Relaxed structures from a DFT study of interstitial H near the interface of Al2O3 on Si(001)

They can include metastable forms and reference structures, such as a clean host or a free molecule. Learned potentials proposed many of the starting structures, and made any amorphous part.

A periodic cell (Al108H9O186Si208, charge +1), relaxed in HSE06:
511
Lattice="10.8885 10.8885 0 -10.8885 10.8885 0 0.0498 0.3116 31.9149" pbc="T T T"
O -1.157 1.677 0.007
O 1.444 4.249 0.066
O -6.85 7.105 0.121
O 4.025 7.112 0.117
Si 5.094 5.935 0.518
Si -4.892 10.443 0.504
Si 6.01 10.407 0.537
Si -2.542 13.48 0.54
Si 0.191 16.259 0.518
Si -2.51 2.581 0.606
Si 0.234 5.297 0.554
Si -5.774 5.954 0.588
Si 2.563 14.146 0.642
Si -0.191 0.457 0.707
Si 2.551 3.193 0.719
Si -7.857 8.272 0.68
Si 3.022 8.266 0.713
Si -3.159 8.788 0.657
Si 7.749 8.772 0.672
Si -0.226 11.334 0.678
Si 1.382 6.968 1.816
Si 6.798 6.977 1.834
Si -4.026 12.242 1.845
Si 1.389 17.875 1.808
Si -1.316 4.173 1.91
Si -4.077 7.004 1.869
Si -1.403 9.71 1.907
Si 9.494 9.717 1.909
Si 6.87 12.219 1.865
Si 1.412 12.49 1.907
Si -1.3 15.037 1.867
Si 1.423 1.567 1.989
Si 4.104 4.358 1.978
Si -6.598 9.689 1.987
Si 4.301 9.67 2.011
Si 4.076 15.269 1.999
Si 5.504 13.734 3.148
Si -2.67 16.49 3.147
Si -2.68 5.608 3.18
Si 0.038 8.325 3.181
Si -8.045 11.058 3.243
Si 2.842 11.082 3.203
Si -5.372 13.745 3.153
Si 0.034 19.219 3.186
Si 2.712 5.67 3.317
Si 0.021 13.755 3.329
Si 2.687 16.568 3.332
Si 0.009 2.868 3.355
Si -5.36 8.292 3.375
Si 5.541 8.263 3.38
Si -2.687 11.044 3.354
Si 8.207 11.033 3.378
Si -4.038 4.229 4.539
Si 1.426 9.702 4.532
Si -4.013 15.111 4.533
Si -1.323 6.971 4.57
Si -9.458 9.682 4.556
Si -6.723 12.44 4.6
Si 4.153 12.439 4.595
Si -1.325 17.85 4.559
Si -1.32 1.509 4.703
Si 1.394 4.26 4.654
Si -6.782 6.976 4.679
Si 4.113 6.96 4.682
Si 6.882 9.639 4.712
Si -4.011 9.66 4.706
Si -1.314 12.396 4.681
Si 1.38 15.147 4.657
Si -5.39 5.573 5.949
Si 5.514 5.564 5.947
Si -2.696 2.907 5.982
Si 2.785 2.886 5.971
Si 0.033 5.63 5.977
Si -2.637 8.299 6.009
Si -8.131 8.352 5.99
Si 2.759 8.36 5.97
Si -10.803 11.02 5.971
Si 0.085 11.024 5.961
Si -5.39 11.066 5.992
Si 5.492 11.056 5.983
Si -2.679 13.791 5.975
Si 2.779 13.774 5.969
Si 0.022 16.514 5.98
Si -2.633 19.174 6.014
Si 1.434 1.504 7.33
Si 4.158 4.229 7.323
Si -1.317 4.258 7.334
Si -4.028 6.933 7.328
Si 1.414 6.985 7.332
Si -6.757 9.698 7.342
Si -1.267 9.677 7.333
Si 4.126 9.695 7.339
Si -4.017 12.418 7.347
Si 1.425 12.395 7.328
Si 6.857 12.415 7.345
Si -1.316 15.137 7.339
Si 4.146 15.124 7.321
Si -4.022 17.811 7.334
Si 1.412 17.86 7.337
Si -1.264 20.555 7.337
Si 0.055 2.872 8.674
Si -2.662 5.604 8.707
Si 2.803 5.607 8.667
Si -5.383 8.319 8.68
Si 0.073 8.338 8.706
Si 5.505 8.315 8.676
Si -8.11 11.038 8.71
Si -2.631 11.044 8.684
Si 2.77 11.038 8.705
Si 8.253 11.039 8.675
Si -5.384 13.774 8.697
Si 0.054 13.759 8.684
Si 5.492 13.779 8.692
Si -2.662 16.477 8.712
Si 2.796 16.489 8.677
Si 0.075 19.215 8.71
Si -4.02 4.236 10.05
Si 1.437 4.236 10.012
Si -1.299 6.991 10.042
Si -3.995 9.673 10.03
Si 6.896 9.668 10.025
Si -6.729 12.393 10.034
Si 4.14 12.403 10.027
Si 1.433 15.121 10.023
Si -1.291 17.856 10.039
Si -1.291 1.509 10.064
Si -6.727 6.949 10.053
Si 4.16 6.951 10.056
Si -9.463 9.674 10.08
Si 1.416 9.684 10.087
Si -1.294 12.401 10.078
Si -4.02 15.12 10.063
Si 0.083 5.625 11.347
Si 5.546 11.068 11.346
Si -2.684 2.862 11.412
Si -5.327 5.62 11.424
Si -8.095 8.296 11.414
Si -2.652 8.328 11.433
Si 2.793 8.307 11.412
Si -10.827 11.029 11.447
Si -5.337 11.055 11.376
Si -8.097 13.743 11.368
Si -2.69 13.747 11.43
Si 2.775 13.743 11.384
Si -5.332 16.507 11.432
Si 0.08 16.498 11.367
Si -2.646 19.192 11.413
Si 0.055 11.039 11.467
Si -1.311 4.293 12.664
Si -6.669 9.664 12.686
Si 4.215 9.697 12.667
Si -6.696 15.075 12.691
Si 4.203 15.072 12.68
Si -1.322 15.173 12.688
Si 1.418 6.939 12.767
Si -3.96 6.965 12.841
Si -1.343 9.696 12.836
Si -9.427 12.394 12.77
Si -4.035 12.381 12.835
Si 1.431 12.416 12.803
Si 6.857 12.378 12.804
Si 1.428 17.815 12.775
Si -3.96 17.854 12.838
Si -1.319 20.543 12.801
Si 0.02 2.941 13.979
Si 2.858 5.529 14.009
Si -0.031 13.826 14.049
Si 2.866 16.395 14.01
Si 0.028 8.296 14.133
Si -5.342 8.384 14.132
Si 5.559 8.426 14.094
Si -7.992 10.985 14.061
Si 2.901 11.019 14.055
Si 0.041 19.164 14.146
Si -2.565 5.574 14.188
Si 8.178 10.99 14.187
Si -5.407 13.768 14.174
Si 5.503 13.776 14.158
Si -2.585 16.451 14.201
Si -2.718 11.039 14.268
Si -1.29 1.561 15.344
Si 1.462 4.184 15.336
Si -6.678 6.893 15.319
Si 4.198 6.97 15.267
Si 1.484 9.682 15.335
Si 1.462 15.075 15.342
Si -9.372 9.629 15.372
Si -3.952 4.18 15.524
Si 4.134 12.416 15.55
Si -1.367 12.536 15.518
Si -4.009 15.091 15.54
Si -1.252 6.954 15.628
Si -6.772 12.382 15.554
Si -1.262 17.831 15.627
Si -4.104 9.692 15.706
Si 6.815 9.695 15.686
Si -10.372 11.453 16.373
Si 0.506 11.495 16.386
Si 2.707 8.149 16.595
Si -8.728 13.177 16.561
Si 2.168 13.195 16.577
Si 2.721 18.957 16.65
Si 0.545 5.82 16.711
Si -5.082 5.86 16.706
Si 5.75 5.919 16.655
Si 0.517 16.686 16.72
Si 8.177 13.527 16.866
Si -2.859 8.114 16.976
Si 5.694 11.406 17.026
Si -2.853 18.998 16.987
O 1.592 7.032 17.086
Si -5.29 11.334 17.088
Si -2.9 13.602 17.054
O 1.577 17.874 17.171
O -3.975 6.935 17.295
O -4.001 17.842 17.277
O 7.125 12.275 17.433
O -3.914 12.271 17.507
H 0.125 0.328 17.794
H 4.996 5.355 17.791
O 3.557 8.739 17.818
H 0.198 11.216 17.822
O -7.259 8.592 17.863
H 5.135 16.171 17.902
O 2.127 2.38 18.226
O -2.023 3.277 18.177
O 0.466 5.085 18.171
O 2.104 13.28 18.243
O 0.371 15.927 18.163
O -2.278 8.754 18.33
O -2.236 19.626 18.324
O -2.546 14.187 18.493
O -5.712 11.294 18.723
O 5.249 11.449 18.669
Al 0.936 3.61 19.233
O -9.418 10.024 19.294
O 1.414 10.048 19.347
Al -9.286 11.73 19.272
Al 1.572 11.752 19.287
Al 0.923 14.545 19.262
Al 7.064 11.749 19.369
Al -3.882 11.765 19.397
Al -7.185 8.161 19.525
Al 3.647 8.278 19.475
O -2.121 11.482 19.6
O 0.324 2.001 19.712
O 5.31 7.555 19.697
O 8.783 11.449 19.667
O 2.352 15.603 19.665
Al 1.044 16.978 19.722
Al -2.594 3.663 19.786
O 2.307 4.64 19.778
Al 1.046 6.031 19.767
O -5.543 7.362 19.832
O 0.328 12.939 19.779
O -5.651 15.59 19.85
O -2.997 5.415 19.859
Al 8.652 9.534 19.906
Al -2.244 9.61 19.858
O 6.88 13.456 19.859
O -3.057 16.427 19.867
O 2.157 7.475 19.999
O 6.896 10.034 20.041
Al -4.721 16.978 20.112
O -0.269 18.14 20.07
O 2.184 18.35 20.067
Al -4.67 5.896 20.232
O -0.275 7.184 20.159
O -3.968 10.081 20.195
Al -3.212 14.61 20.165
O 5.223 15.365 20.214
Al 4.468 11.189 20.312
O -4.314 13.179 20.307
O -0.095 4.664 20.441
Al 0.782 8.767 20.387
Al -6.486 11.099 20.407
Al 0.826 19.695 20.407
O -8.039 11.92 20.535
O 2.889 11.963 20.508
O 0.043 15.651 20.505
O -6.566 9.387 20.623
O 4.257 9.517 20.602
Al -0.983 1.408 20.709
Al 3.785 4.397 20.66
Al -1.097 12.437 20.673
Al -1.778 17.393 20.681
Al -1.793 6.481 20.776
O -0.811 9.573 20.831
Al 3.593 15.34 20.805
O -0.738 20.527 20.836
Al -4.85 8.7 20.902
Al 5.97 8.765 20.887
O -2.814 18.912 21.04
O -2.907 7.948 21.078
O -1.792 2.934 21.25
Al 5.761 13.802 21.206
O -1.827 13.971 21.208
O 5.696 11.894 21.493
O -6.824 13.866 21.68
O 4.015 13.862 21.72
O 6.108 6.542 21.845
O -5.597 11.564 21.87
O -4.715 6.268 21.964
Al -8.267 12.852 22.041
Al 2.568 12.861 22.023
O -0.166 0.861 22.11
O 3.381 5.492 22.073
O 1.269 9.18 22.144
O -0.4 11.744 22.109
Al -5.065 13.358 22.07
O -3.985 14.897 22.079
O 1.426 3.283 22.177
Al -0.414 4.252 22.157
O 1.485 14.249 22.186
Al -0.409 15.268 22.169
O 3.354 16.409 22.21
O -1.842 16.516 22.248
O 1.337 20.102 22.186
O -1.907 5.492 22.28
O 6.804 14.531 22.446
Al -0.392 9.95 22.548
O 6.035 9.27 22.614
Al -0.372 20.876 22.603
O -4.675 9.064 22.692
Al 4.649 6.448 22.792
Al 6.684 10.997 22.838
Al -2.609 19.233 22.825
Al -2.781 8.337 22.887
O 8.346 10.116 22.919
Al -4.216 10.896 22.895
O -3.516 12.521 22.932
Al 4.698 17.305 22.901
Al 2.123 4.669 23.001
O 0.645 5.593 23.02
Al -2.582 13.998 22.996
Al -3.689 16.438 23.111
O 0.658 16.497 23.131
Al -2.548 2.954 23.213
Al -3.645 5.439 23.236
O 3.913 7.939 23.214
O -0.982 8.203 23.181
O -2.563 10.127 23.238
Al 2.112 15.566 23.164
O -0.871 19.136 23.218
O -6.891 7.941 23.282
O 1.951 11.912 23.334
Al -8.458 8.745 23.436
Al 2.346 8.699 23.397
O -8.812 11.93 23.43
O -0.781 3.076 23.546
O -0.821 13.994 23.488
H 5.989 13.999 23.608
Al 0.29 1.616 23.735
O 7.763 12.256 23.7
Al 0.196 12.502 23.688
O -3.304 18.062 23.931
Al -0.05 6.933 23.977
O -3.28 7.078 24.035
O -5.6 13.586 23.971
O -5.447 16.419 24.033
Al 0.021 17.879 24.042
Al 4.892 9.232 24.151
O 5.439 16.445 24.204
Al -5.919 9.169 24.29
O -0.262 10.749 24.297
O 5.6 10.911 24.34
O 10.457 10.898 24.314
O 5.35 13.756 24.341
O -2.93 15.235 24.332
O 2.909 4.035 24.421
O -2.902 4.283 24.449
O -5.113 10.794 24.494
O 1.407 7.794 24.594
O -7.634 9.845 24.599
O 3.124 9.813 24.553
Al 8.712 10.886 24.648
O 2.912 14.927 24.562
O 1.501 18.713 24.642
Al -6.206 15.041 24.694
Al -1.88 10.418 24.87
Al 4.615 15.198 25.004
Al -8.633 11.327 25.148
Al 2.109 11.292 25.07
Al -5.756 12.29 25.104
Al 5.041 12.281 25.218
O -0.663 6.117 25.408
O 0.914 12.821 25.44
O -0.668 17.068 25.431
O 1.032 1.934 25.498
O 8.224 9.33 25.479
Al 7.288 7.8 25.594
O 5.568 8.352 25.565
O 3.377 12.412 25.597
Al -2.073 16.011 25.625
Al -2.05 5.065 25.717
Al -3.579 7.635 25.716
O -5.269 8.261 25.697
O -2.431 9.003 25.738
O -7.379 12.465 25.747
Al 2.292 3.131 25.912
Al 2.192 13.954 25.989
Al 1.904 8.378 26.234
O -2.395 11.46 26.206
O 8.447 11.611 26.321
Al 1.924 19.245 26.312
O -9.41 10.164 26.41
O 1.421 10.159 26.431
O -3.237 17.071 26.394
O -3.229 6.075 26.538
O -6.462 15.202 26.471
O 1.809 4.891 26.561
O -4.996 12.903 26.587
O 1.72 15.762 26.595
O 3.4 7.424 26.75
O 4.402 15.316 26.734
O 5.723 12.843 26.75
O -1.048 4.221 26.908
O -1.099 15.19 26.911
O 3.366 18.251 26.92
Al 0.251 5.709 26.972
Al 0.215 16.599 27.018
Al 3.349 5.687 27.06
O 0.733 7.484 27.219
Al 8.157 9.877 27.228
Al -3.541 12.247 27.237
Al 7.251 12.307 27.349
Al 3.158 16.512 27.312
O 0.703 18.385 27.255
Al 5.107 8.158 27.356
Al -2.713 9.725 27.4
Al -5.793 8.062 27.487
O 7.208 8.351 27.528
Al -10.528 10.897 27.637
O -3.695 8.27 27.724
Al 0.377 10.874 27.716
O 2.771 13.635 27.691
Al -6.196 13.731 27.673
O -8.173 13.78 27.763
O -1.003 20.628 27.802
O -0.982 9.719 27.947
Al 4.615 13.746 27.858
Al -1.285 2.964 28.069
Al -1.243 13.902 28.051
Al -3.355 17.543 28.116
O 5.613 6.602 28.241
O -2.945 13.531 28.23
Al -3.327 6.59 28.263
O -3.864 10.872 28.259
O 6.992 10.883 28.303
O 7.887 13.594 28.292
O -0.332 1.509 28.374
O -5.285 6.556 28.403
O -6.253 9.422 28.406
O 4.627 9.45 28.355
O -0.345 12.407 28.362
Al -0.295 8.132 28.512
Al -0.375 19.084 28.481
O -1.494 6.887 28.587
O -1.586 17.853 28.584
O 0.509 5.229 28.732
O 3.295 5.29 28.84
O -6.489 12.23 28.784
Al 1.894 4.192 28.91
O -9.155 10.949 28.887
O 1.727 10.97 28.935
O -5.334 14.68 28.94
O 0.454 16.25 28.854
O 4.358 12.245 28.996
Al -8.22 12.418 28.954
Al 2.62 12.476 28.992
Al -5.47 10.741 29.143
O 5.534 14.674 29.091
O 3.184 16.143 29.121
Al 5.386 10.74 29.184
O -3.013 16.136 29.25
O -2.954 5.242 29.386
Al 4.982 5.433 29.391
Al -3.665 14.547 29.536
Al 4.938 16.292 29.531
Al 7.219 14.571 29.645
Al -1.215 16.376 29.645
O -0.988 3.516 29.735
Al -1.093 5.408 29.666
O -0.997 14.441 29.728
Al 1.676 15.405 29.777
O 1.637 2.684 29.913
O 0.538 8.587 29.893
O 0.413 19.545 29.891
O 1.565 13.594 29.973
Al -0.047 2.069 30.195
Al -0.112 12.925 30.176
Al -9.541 9.961 30.343
Al 1.375 9.946 30.369
O 5.697 10.831 30.894
O -5.202 10.923 30.856
O 0.346 11.3 31.041
O -5.392 16.47 31.012
O -10.48 11.343 31.064
O 5.539 16.432 31.122
O -0.606 6.018 31.209
H -2.683 8.714 31.195
H 8.224 8.722 31.204
O -3.377 14.104 31.164
O 7.52 14.07 31.244
O -0.709 16.95 31.212
O -8.298 9.571 31.429
O 2.586 9.625 31.508
H 3.449 13.885 31.473
H -7.487 13.757 31.555
O 1.548 15.584 31.676
O -1.152 12.857 31.871
